Within transition-state theory on optB88-vdW//r²SCAN+rVV10 (no better than guessing on published processes), the initial uptake of tetrakis(dimethylamido)hafnium after the inhibitor trimethoxy(phenyl)silane (100 Pa; a layer with a one-molecule gap in each cell wherever it stays) on bare W(110) versus amorphous HfO2 with 6.7 OH per nm² (precursor at 10 Pa) (remark: r2SCAN+rVV10 missed its lab check on sticking probabilities; first steps on ideal surfaces, not a film's selectivity; one patch of a glass that a learned potential made; the limits are for a further step that takes 1 s or no time; this approach missed its lab check on selectivity; uptake on HfO2 is rough; uptake on W(110) may be too high) is found to have a lower limit of log10 of the uptake rate on W(110) over that on HfO2 (150 °C) of 4.2 and a upper limit of log10 of the uptake rate on W(110) over that on HfO2 (150 °C) of 5.5.